Simulation summary

Within HSE06 ΔSCF on r2SCAN+rVV10 geometries, a Cl atom (in CH3Cl2Si; bonded to Si, and to Hf of the surface) of reacted SiMeCl3 (split into CH3Cl2Si (on Hf and O) and Cl (on Hf)) on hydroxylated monoclinic HfO2(-111), with 2.3 terminal OH and 2.3 bridging OH per nm² (coverage 0.76 per nm²) (remark: its lab check passed, but had no case like this; other products may be lower) is found to have a Cl 2p3/2 binding energy (referenced to the vacuum level of the adsorbate-free surface, calibrated to one measured line) of 205.14 eV.